First-principles data

## FeV2O6 (C2/m), at 300 K
r²SCAN+U results
v_median of heat carriers along the axis of smallest κ: 1.9 km s⁻¹
median τph (heat carriers, lowest-κ direction): 2.6 ps